First-principles data

Crystal; Space group; Case; Functional; ΔE_sub [eV]
AgGa2In; P4/mmm; lithium substituting for silver (Li_Ag), 1 in every 8 substituted; MACE-MPA-0 (machine-learned potential); -0.6